Computed values

adsorbed AlCl3 on Al-terminated NiAl(100) by rev-vdW-DF2 => nearest-neighbor distance from adsorbate Al to surface Al 2.52 Å, shortest Cl-Al distance (adsorbate Cl, surface Al) 2.35 Å, max. Al-Cl bond length (adsorbate) 2.37 Å
diffusion of the interstitial Al along the Σ13 (510)[001] symmetric tilt grain boundary in rock-salt TiN by DFT (r2SCAN) (remark: not checked against measurements) => ΔEm ([001]) 0.66 eV
(001)-oriented polar orthorhombic ZrO2 (space group Pca2_1) between short-circuited (111)-oriented platinum electrodes, MFM stack with abrupt interfaces, single-domain FE of 8 cation layers, FCC platinum strained to the FE lattice, P counted from nonpolar cubic fluorite by PBEsol on r²SCAN+rVV10 geometries (remark: the same calculation in r2SCAN+rVV10 missed its lab check; the electrode is strained by up to 5.3%; an electrode reconstructed; includes any change in the interface's bonding) => n-type Schottky barrier for P away from the electrode relative to P toward it -0.41 eV
amorphous In-Ga-Zn oxide (In:Ga:Zn = 1:2:1), metal atom (of those within 4 Å) whose 1s level changes most at interstitial H (charge +1) by LAK on r²SCAN geometries (remark: such values missed their lab check; a learned potential made the glass; some sites include a lasting rearrangement of the glass) => maximum absolute ⁷¹Ga quadrupolar coupling constant C_Q among 9 sites where that atom is Ga 22.8 MHz, 1σ scatter in the magnitude of C_Q(⁷¹Ga) over 9 sites occupied by Ga 3.6 MHz, site-averaged size of the nuclear quadrupole coupling constant C_Q of ⁷¹Ga over 5 sites with 4 O neighbors 19.7 MHz, site-averaged size of the nuclear quadrupole coupling constant C_Q of ⁷¹Ga over 4 sites with 5 O neighbors 16.5 MHz
amorphous In-Ga-Zn-O (In:Ga:Zn = 2:3:1), O atom (bonded to 2 In and 1 Ga; 2.75 Å from the defect) at interstitial H (charge -1; as H on metal; nearest metals In at 1.8 Å, Zn at 1.9 Å, Ga at 2.3 Å, In at 2.6 Å and In at 3.5 Å) by LAK on r²SCAN geometries (remark: such values missed their lab check; a learned potential made the glass; usually not the lowest form at this charge; includes a lasting rearrangement of the glass) => nuclear quadrupole coupling constant C_Q of ¹⁷O 3.67 MHz
reactant complex of the gas-phase protolysis Hf(N(CH3)2)3Cp + CH3OH → Hf(N(CH3)2)3(CH3O) + CpH, 2S+1 = 1 by ωB97X-D3(BJ) => H-C bond distance (bond that forms during the reaction) 3.02 Å, H-C Mayer bond order (bond formed by the reaction) 0.00
product complex for the gas-phase protonolysis reaction SiF(OCH3)3 + CH3OH → Si(OCH3)4 + HF, 2S+1 = 1 by PW6B95-D3(BJ)//ωB97X-D3(BJ) (remark: not checked against measurements) => ΔH(298 K) relative to separated reactants 3.3 kJ/mol
bare W(110), N atom (bonded to 2 C and Si, and to W of the surface) of intact adsorbed SiMe3(NEt2), coverage 0.88 per nm² by r²SCAN+rVV10 => nitrogen–carbon bond length 1.49 Å, nitrogen–silicon bond length 1.83 Å, N(adsorbate)-W(surface) bond distance 2.58 Å, height h above the top non-H atom of the adsorbate-free slab 2.6 Å
amorphous In2O3, O atom (neighbours In at 2.15 Å (which has 6 O), In at 2.17 Å (4 O), In at 2.18 Å (6 O), In at 2.24 Å (5 O); 2.6 Å from the defect) at an O vacancy with one H 2.1 Å away (charge -1; as H on metal; the missing O was bonded to 3 In; the metals nearest to the vacant site are In at 1.6 Å, In at 1.8 Å, In at 2.1 Å, In at 3.6 Å and In at 3.8 Å) by LAK ΔSCF on r²SCAN geometries (remark: not checked against measurements; a learned potential made the glass; it may ionize in a larger cell; metals trap two of the electrons, and in HSE06 such forms are almost never as stable as charge +1; without the cell's charged background, about 0.2 eV higher per unit of positive charge) => O 1s binding energy relative to the average for oxygen in the defect-free film 0.44 eV
amorphous In-Ga-Zn oxide (In:Ga:Zn = 5:1:3), O atom (bonded to 1 In, 1 Ga and 2 Zn; 2.57 Å from the defect) at an O vacancy holding one H (charge -1; as H on metal; the missing O was bonded to 2 In and 2 Zn; nearest metals In at 1.7 Å, In at 2.0 Å, Zn at 2.3 Å, Zn at 2.9 Å and Ga at 3.6 Å) by HSE06 on r²SCAN geometries (remark: such values missed their lab check; a learned potential made the glass; it may ionize in a larger cell; metals trap two of the electrons, and in HSE06 such forms are almost never as stable as charge +1) => nuclear quadrupole coupling constant C_Q of ¹⁷O -1.50 MHz
4H-CSi (space group No. 186), complex formed by the N interstitial and Ti replacing Si, 4H polytype, charge +2, spin 1/2, on the quasi-cubic site of Si, about Cs symmetry, nucleus: Ti with 5 C at 1.96 to 2.79 Å, 1 N at 2.15 Å and 2 Si at 2.64 Å, part of the defect, 2.15 Å from the atom with the most spin by DD-PBE0 on HSE06 geometries (remark: transition-metal guests' couplings missed their lab check) => isotropic HFCC of titanium-47 1.65 MHz, dipolar hyperfine constant T for ⁴⁷Ti (A∥ = a_iso + 2T) 0.52 MHz
2H-MoSe2 (P63/mmc) with Cl on 1% of the Se sites (3.2×10²⁰ cm⁻³), bulk layered crystal, periodic array of neutral dopants, at the undoped r2SCAN+rVV10 lattice, site symmetry 3m, no spin-orbit coupling by LAK on r²SCAN+rVV10 geometries (remark: not checked against measurements; another form is close in energy, and other methods may prefer it; its carriers are neither clearly free nor bound) => majority-spin energy shift due to doping of the lowest-lying state of the split conduction band bottom -0.095 eV, spectral weight of the lowest-energy component of the split conduction band edge Ec for majority-spin electrons 48 %, doping-induced shift of the second-lowest majority-spin CBM sublevel 0.011 eV, second-lowest split CB-edge level spectral weight, majority spin 40 %
elementary step H2(ads) + Cl(ads) → HCl(ads) + H(ads) on Al/Co-terminated CoAl(110) at a precoverage of 7.7 Cl nm⁻², 0.91 nm² of surface per periodic cell by RPBE//rev-vdW-DF2 (remark: DFT didn't follow the whole path) => activation energy of the reverse reaction from the separately adsorbed products 0.93 eV
Cu2O (space group No. 224), H interstitial, total magnetic moment 0 μB for q = +1 and 1 μB for q = 0, metastable configuration at q = 0 by hybrid DFT (HSE06) (remark: one vibration describes it poorly; from an extrapolated curve; such values missed their lab check) => Huang–Rhys factor on the q = 0 potential energy surface, starting from the q = +1 structure 62
Zn and Sn co-doped wurtzite GaN (12.5% and 12.5% of cation sites, respectively), zero stress, one Ga36Zn6Sn6N48 SQS supercell, coherent switching path through the planar layered-hexagonal structure by DFT-PBEsol (remark: not checked against measurements) => energy barrier to polarisation reversal, ΔEb 383.3 meV per formula unit, energy of the switched state referenced to the as-built state, dopants staying on the same sites -2.3 meV per formula unit, half of the polarisation reversal 2P_s along the c-axis 129.1 μC cm⁻²
nitrided SiO2 on the polar faces of 4H-SiC, Si atom (bonded to 2 O at 1.64 Å, 1 C at 1.86 Å and 1 Si at 2.53 Å; 1.5 Å from the defect's centre; 1.0 Å into the amorphous SiO2 from the interface at the C face (000-1) of 4H-SiC) at an O vacancy (charge 0; 1.5 Å into the amorphous SiO2 from the interface at the C face (000-1) of 4H-SiC) in a stack by r²SCAN ΔSCF on HSE06 geometries (remark: atoms' shifts narrowly missed their lab check; one small model of the interface; the frozen core made Si's shifts 12% too large in test molecules) => defect-induced shift in the Si 2p binding energy of the same atom -0.79 eV
Cl-covered Ge(110), neutral Ga atom on Ge's site, 1.36 nm² cell by r²SCAN+rVV10 (remark: this method missed its lab check; includes the strain of a crowded layer) => segregation energy from the 6th layer to the outermost layer, negative when segregation is favoured -0.12 eV, ΔE_seg(L6→L2), negative for favourable segregation -0.03 eV, segregation energy from the sixth atomic layer to the third atomic layer, negative if favourable -0.07 eV, segregation energy to the 4th atomic layer from the 6th (negative = energetically favored) -0.10 eV, segregation energy, sixth atomic layer to topmost atomic layer, Cl on the receiving site released to the gas as ½ Cl2 (negative if segregation is favoured) 1.20 eV
InP, complex formed by Se replacing P and a P-on-In antisite, most favourable atomic arrangement for each defect charge by hybrid DFT (HSE06) => minimum principal component of the elastic dipole tensor, charge state +1, Fermi level at the valence band maximum (positive for expansion) -5.9 eV, elastic dipole P_mid (intermediate eigenvalue, positive for outward expansion of the crystal), charge +1, EF = VBM -5.9 eV, largest principal value of the elastic dipole tensor in charge state +1 with the Fermi level at the VBM (positive for lattice expansion) 11.2 eV
free-standing (100) slab of tetragonal (P42/nmc) Hf0.5Zr0.5O2 with 8 cation layers, Miller indices referred to a 3.6 × 3.6 × 5.2 Å cell, alternating Hf and Zr planes, 3 HCl adsorbed per 37 Å² cell on each surface by r²SCAN+rVV10 (remark: not checked against measurements) => surface energy σ (mean of both faces, relative to the crystal and free HCl at 0 K) -0.3 J/m2, E_form from bulk monoclinic P21/c and free molecular HCl at 0 K -4.6 meV per cation, total energy of the corresponding bulk phase relative to the bulk m-phase (P21/c) 94.5 meV per cation
hydroxylated α-Al2O3(0001), with 15.3 bridging OH per nm², gain peak (mostly the C-H stretch of CH2 bonded to two C) in the infrared difference spectrum (after less before, reacting groups only, field normal to the surface, 20 cm-1 line width) of the step Ru(chd)(CO)3 → Ru(chd)(CO)2* + CO (chd = 1,3-cyclohexadiene), 1.4 nm² cell by r²SCAN+rVV10 (remark: not checked against measurements; the product may have lower forms) => infrared intensity per cell of a single line as high as the gain peak 1.5 km/mol
single In adatom on the adsorbate-free W-terminated WC(0001) face, unreacted with the surface by DFT-PBEsol (remark: the same calculation in r2SCAN+rVV10 missed its lab check) => adsorption energy relative to the isolated gas-phase atom (positive = exothermic) 2.95 eV
tetragonal (P42/nmc) HfO2 with La on 3.12% of the cation sites and V on 3.12% of the cation sites, stress-free, one quasi-random Hf30LaVO64 cell by r²SCAN+rVV10 (remark: the tetragonal cell is distorted, and is tetragonal only on average) => volume per cation 33.56 Å3
CuAu-I ordered In0.5Ga0.5As, He interstitial, ordered alloy, lowest-energy configuration along the migration path by DFT-PBEsol (remark: a rival form or path lies close; not checked against measurements) => minimum principal component of the elastic dipole tensor for q = 0 (positive = expansive) 1.3 eV, intermediate principal elastic dipole component, charge 0 (sign convention: positive = expansive) 1.5 eV, maximum eigenvalue of the elastic dipole tensor Pij for q = 0 (positive = expansive) 1.8 eV
solid In2(C10H22N2O2)(iPr)4 (C10H22N2O2 has SMILES CC(C)(C)N([O-])CCN([O-])C(C)(C)C), molecular crystal, P21/c symmetry, primitive-cell Z = 4, hypothetical structure with the Ga analogue as template by r²SCAN-D4//rev-vdW-DF2 (remark: the same calculation in rev-vdW-DF2 missed its lab check on differences between like compounds; the real compound may be bridged, and far less volatile) => magnitude of the static lattice energy (vibrations neglected) 125.1 kJ/mol, enthalpy of sublimation at 298 K, estimated as the static sublimation energy minus 2RT 120.1 kJ/mol, D4 dispersion contribution to the static sublimation energy 91.0 kJ/mol